Simulation summary

Task: estimate the r2SCAN+rVV10 result for one iridium atom on an unsupported 1H-phase MoS₂ monolayer with one sulfur vacancy on the upper side (remark: not checked against measurements).
Answer: barrier to pass through the sheet from where it lands (from above) 4.27 eV and barrier to pass through the sheet from where it lands (from below) 2.14 eV

Q: What does r2SCAN+rVV10 give for one Ga atom on suspended single-layer 1H-WSe₂ with two vertically aligned Se vacancies, one per face (remark: not checked against measurements)?
A: The barrier to pass through the sheet from where it lands is 2.23 eV.

Q: What does r2SCAN+rVV10 give for one Nb atom on free-standing monolayer 1H-WSe2 with two Se vacancies, one in each face and as close as they can be (remark: not checked against measurements; leaving the opening costs more)?
A: The barrier to pass through the sheet from where it lands is 2.12 eV.

Q: What does r2SCAN+rVV10 give for one Pt atom on suspended single-layer 1H-WSe₂ with one O substituting for Se on the upper side (remark: not checked against measurements)?
A: The barrier to pass through the sheet from where it lands (from above) is 2.24 eV and the barrier to pass through the sheet from where it lands (from below) is 2.47 eV.

Task: estimate the r2SCAN+rVV10 result for single K adatom on a free-standing pristine 1T-SnS₂ monolayer (remark: not checked against measurements; may not be converged).
Answer: barrier to pass through the sheet from where it lands 5.22 eV

Q: What does rev-vdW-DF2 on r2SCAN+rVV10 geometries give for Ir adatom on free-standing 1L 1H-MoSe₂ with a V_Mo + 3V_Se defect complex of adjacent sites, cut from the upper face (remark: not checked against measurements; the top is a crossing of two electronic states; leaving the opening costs more)?
A: The barrier to pass through the sheet from where it lands (from above) is 0.14 eV and the barrier to pass through the sheet from where it lands (from below) is 0.04 eV.

Q: What does r2SCAN+rVV10 give for one gallium adatom on unsupported graphene with a 555–777 reconstructed divacancy (remark: not checked against measurements)?
A: The barrier to pass through the sheet from where it lands is 5.22 eV.

Task: estimate the r2SCAN+rVV10 on rev-vdW-DF2 geometries result for one titanium atom on an unsupported 1H-phase TaS₂ monolayer with one sulfur vacancy on the upper side (remark: not checked against measurements; noisy, as this method makes the sheet falsely magnetic).
Answer: barrier to pass through the sheet from where it lands (from above) 2.48 eV and barrier to pass through the sheet from where it lands (from below) 2.48 eV

Q: What does rev-vdW-DF2 on r2SCAN+rVV10 geometries give for one Ti atom on a free-standing GaS monolayer missing one S atom from its upper face (remark: not checked against measurements; a trap on the path costs more to leave; from below, a trap on the path costs more to leave; leaving the opening costs more)?
A: The barrier to pass through the sheet from where it lands (from above) is 1.36 eV and the barrier to pass through the sheet from where it lands (from below) is 0.37 eV.

Q: What does HSE06+rVV10 on r2SCAN+rVV10 geometries give for single Pt atom on suspended 1H-MoS₂ monolayer with a 21.8° 5-7 tilt grain boundary having Mo-Mo bonds (remark: not checked against measurements; leaving the opening costs more)?
A: The barrier to pass through the sheet from where it lands is 1.36 eV.

Q: What does RPBE on r2SCAN+rVV10 geometries give for one Al atom on suspended single-layer 1H-WS₂ with two vertically aligned S vacancies, one per face (remark: not checked against measurements; assumes that the spin changes freely)?
A: The barrier to pass through the sheet from where it lands is 3.39 eV.

Q: What does r2SCAN+rVV10 give for one Re atom on free-standing pristine monolayer 1T-HfS2 (remark: not checked against measurements)?
A: The barrier to pass through the sheet from where it lands is 1.90 eV.

Q: What does rev-vdW-DF2 on r2SCAN+rVV10 geometries give for single Hf atom on a pristine 2D GaS sheet, one monolayer thick and freestanding (remark: not checked against measurements; a trap on the path costs more to leave; the highest hop lies on one face, not in the crossing)?
A: The barrier to pass through the sheet from where it lands is 0.07 eV.

Task: estimate the RPBE on r2SCAN+rVV10 geometries result for one Ir atom on free-standing graphene with a single C vacancy, at 6% biaxial tension (remark: not checked against measurements; leaving the opening costs more).
Answer: barrier to pass through the sheet from where it lands 1.23 eV

Q: What does RPBE on r2SCAN+rVV10 geometries give for one Ti atom adsorbed on 4% biaxially tensile-strained free-standing pristine monolayer 1H-MoS₂ (remark: not checked against measurements; may not be converged; assumes that the spin changes freely)?
A: The barrier to pass through the sheet from where it lands is 0.85 eV.

Task: estimate the rev-vdW-DF2 on r2SCAN+rVV10 geometries result for one Al atom on free-standing monolayer h-BN with a six-atom hole (one ring) whose 6 rim atoms each carry one H (remark: not checked against measurements).
Answer: barrier to pass through the sheet from where it lands 1.04 eV

Q: What does HSE06+rVV10 on r2SCAN+rVV10 geometries give for one manganese atom on an unsupported 1T-SnS₂ monolayer with two sulfur vacancies, one on each side, at the closest possible distance (remark: not checked against measurements)?
A: The barrier to pass through the sheet from where it lands is 1.64 eV.

Task: estimate the HSE06+rVV10 on r2SCAN+rVV10 geometries result for one Y atom on free-standing graphene with a divacancy whose 4 rim atoms each carry one H (remark: not checked against measurements).
Answer: barrier to pass through the sheet from where it lands 1.96 eV and barrier to pass through the sheet from its deepest site 2.26 eV

Q: What does RPBE on r2SCAN+rVV10 geometries give for one Ta atom on free-standing monolayer 1H-WS2 with a vacancy of one W and three of its S neighbours (cut from the upper face) (remark: not checked against measurements; leaving the opening costs more)?
A: The barrier to pass through the sheet from where it lands (from below) is 1.03 eV.

Q: What does RPBE on r2SCAN+rVV10 geometries give for single In adatom on a free-standing pristine 1T-TiS₂ monolayer (remark: not checked against measurements; assumes that the spin changes freely)?
A: The barrier to pass through the sheet from where it lands is 4.47 eV.

Task: estimate the RPBE on r2SCAN+rVV10 geometries result for single Ru adatom on a free-standing pristine 1T-TiS₂ monolayer (remark: not checked against measurements; assumes that the spin changes freely).
Answer: barrier to pass through the sheet from where it lands 1.33 eV and barrier to pass through the sheet from its deepest site 1.58 eV

Task: estimate the HSE06+rVV10 on r2SCAN+rVV10 geometries result for one Mn atom on free-standing pristine monolayer GaS (remark: not checked against measurements; a trap on the path costs more to leave; assumes that the spin changes freely).
Answer: barrier to pass through the sheet from where it lands 1.07 eV

Task: estimate the rev-vdW-DF2 on r2SCAN+rVV10 geometries result for single Pt adatom on a free-standing pristine 1T-PtS₂ monolayer (remark: not checked against measurements).
Answer: barrier to pass through the sheet from where it lands 3.00 eV

Task: estimate the r2SCAN+rVV10 result for one yttrium atom on an unsupported 1H-phase MoSe₂ monolayer with one selenium vacancy on the upper side (remark: not checked against measurements).
Answer: barrier to pass through the sheet from where it lands (from above) 4.98 eV and barrier to pass through the sheet from where it lands (from below) 2.03 eV